DFT results

Compound, Symmetry, Theory, Theoretical direct band gap [eV]
Mg2 S1 Se1, P-4m2, HSE03, 3.639